Simulation summary

Task: estimate the PET-OMAD-S (machine-learned potential) result for the (010) surface of PdAuSn8 [C222] (5.8 Å film).
Answer: specific surface energy 0.36 J/m2